{"formula": "β-Si3N4(0001) bearing 6.0 NH2 groups and 6.0 NH groups per nm²", "case": "reaction N-AlMeCl* + NH3 → N-AlCl(NH2)* + CH4 (co-reactant's ligand exchange; following N-H* + AlMe2Cl → N-AlMeCl* + CH4; the grafted Al is bonded to one N and two NH2 of the surface), cell cross-section 1.50 nm² parallel to the surface", "xc": "transition-state theory on ωB97M-V//r2SCAN+rVV10", "remark": "r2SCAN+rVV10 missed its lab check on barriers", "lg(r/s⁻¹) per free surface site, gas → TS, 1 Torr, 100 °C": -12.6, "lg(r/s⁻¹) per free surface site, gas → TS, 1 Torr, 200 °C": -9.2, "lg(r/s⁻¹) per free surface site, gas → TS, 1 Torr, 300 °C": -6.9, "lg(r/s⁻¹) per free surface site, gas → TS, 1 Torr, 400 °C": -5.3, "common logarithm of the rate constant in s⁻¹ for the adsorbed reactant to cross the barrier at 100 °C": -7.6, "common logarithm of the rate constant in s⁻¹ for the adsorbed reactant to cross the barrier at 200 °C": -3.3}
{"formula": "stepped silicon (001)-(2×1) surface, rebonded SB edge structure, all other surface sites capped by H", "case": "reaction Si2H6(g) → Si2H5* + H* (dissociative adsorption) at the two atoms of the upper terrace's last dimer (bare Si and bare Si), cell cross-section 4.73 nm² parallel to the surface", "xc": "transition-state theory on r2SCAN+rVV10", "remark": "this method missed its lab check on barriers; a bare dimer is flat rather than buckled in some state", "lg(r/s⁻¹) per free surface site, gas → TS, 1 Torr, 400 °C": 2.8, "lg(r/s⁻¹) per free surface site, gas → TS, 1 Torr, 600 °C": 2.5, "lg(r/s⁻¹) per free surface site, gas → TS, 1 Torr, 800 °C": 2.4, "lg(r/s⁻¹) per free surface site, gas → TS, 1 Torr, 1000 °C": 2.3, "common logarithm of the rate constant in s⁻¹ for the adsorbed reactant to cross the barrier at 400 °C": 10.3, "common logarithm of the rate constant in s⁻¹ for the adsorbed reactant to cross the barrier at 600 °C": 10.5}
{"formula": "α-cristobalite SiO2(101) with 4.9 Cl per nm²", "case": "etch step (*O)3SiCl + H2O(g) → (*O)3Si(OH) + HCl(g) (H2O replacing Cl), 1.63 nm² cell", "xc": "transition-state theory on RPBE//r2SCAN+rVV10", "remark": "r2SCAN+rVV10 missed its lab check on barriers; a higher saddle may lie on the way", "log10 of the pseudo-first-order rate constant in s⁻¹ per free site, from the gas at 1 Torr and 25 °C": -16.7, "log10 of the pseudo-first-order rate constant in s⁻¹ per free site, from the gas at 1 Torr and 250 °C": -8.6, "log10 of the pseudo-first-order rate constant in s⁻¹ per free site, from the gas at 1 Torr and 600 °C": -4.3}
{"formula": "Si0.5Ge0.5(100)-(2×1), with one H on each dimer atom", "case": "etch step (*Ge)2(*SiH)GeH + HF(g) → (*Ge)2GeHF + *SiH2 (HF breaking the Ge-Si dimer bond), 1.22 nm² cell", "xc": "transition-state theory on RPBE//r2SCAN+rVV10", "remark": "r2SCAN+rVV10 missed its lab check on barriers; one random arrangement of the alloy", "log10 of the pseudo-first-order rate constant in s⁻¹ per free site, from the gas at 1 Torr and 25 °C": -21.2, "log10 of the pseudo-first-order rate constant in s⁻¹ per free site, from the gas at 1 Torr and 250 °C": -10.6, "log10 of the pseudo-first-order rate constant in s⁻¹ per free site, from the gas at 1 Torr and 600 °C": -4.9}
{"formula": "Cl-covered Si(001)-2×1, with one C atom just under the site", "case": "reaction H2(g) + Cl* → H* + HCl(g) (exchange with a surface group; the two bonds swap partners) at a surface Si atom, 2.36 nm² cell", "xc": "transition-state theory on ωB97M-V//r2SCAN+rVV10 with a CCSD(T) cluster correction", "remark": "not checked against measurements", "lg(r/s⁻¹) per free surface site, gas → TS, 1 Torr, 400 °C": -11.8, "lg(r/s⁻¹) per free surface site, gas → TS, 1 Torr, 600 °C": -8.2, "lg(r/s⁻¹) per free surface site, gas → TS, 1 Torr, 800 °C": -5.9, "lg(r/s⁻¹) per free surface site, gas → TS, 1 Torr, 1000 °C": -4.3}
{"formula": "Ge(001)-(2×1):H surface, apart from the reacting sites", "case": "reaction SiHCl3(g) → SiHCl2* + Cl* (dissociative adsorption) at the two atoms of one dimer (bare Ge and bare Ge), cell cross-section 2.56 nm² parallel to the surface", "xc": "transition-state theory on rev-vdW-DF2//r2SCAN+rVV10", "remark": "r2SCAN+rVV10 missed its lab check on barriers", "lg(r/s⁻¹) per free surface site, gas → TS, 1 Torr, 300 °C": -0.4, "lg(r/s⁻¹) per free surface site, gas → TS, 1 Torr, 400 °C": -0.2, "lg(r/s⁻¹) per free surface site, gas → TS, 1 Torr, 500 °C": 0.0, "common logarithm of the rate constant in s⁻¹ for the adsorbed reactant to cross the barrier at 300 °C": 8.0, "common logarithm of the rate constant in s⁻¹ for the adsorbed reactant to cross the barrier at 400 °C": 8.5, "common logarithm of the rate constant in s⁻¹ for the adsorbed reactant to cross the barrier at 500 °C": 8.9}
{"formula": "GaP (001) (clean, 2x4 mixed-dimer reconstruction)", "case": "reaction SiH4(g) → SiH3* + H* (dissociative adsorption; SiH3 goes to the P atom and H to the Ga atom) at the two atoms of one dimer (bare Ga and bare P), cell cross-section 2.36 nm² parallel to the surface", "xc": "transition-state theory on r2SCAN+rVV10", "remark": "this method missed its lab check on barriers", "lg(r/s⁻¹) per free surface site, gas → TS, 1 Torr, 400 °C": -0.1, "lg(r/s⁻¹) per free surface site, gas → TS, 1 Torr, 550 °C": 0.5, "lg(r/s⁻¹) per free surface site, gas → TS, 1 Torr, 700 °C": 0.9, "common logarithm of the rate constant in s⁻¹ for the adsorbed reactant to cross the barrier at 400 °C": 7.4, "common logarithm of the rate constant in s⁻¹ for the adsorbed reactant to cross the barrier at 550 °C": 8.2}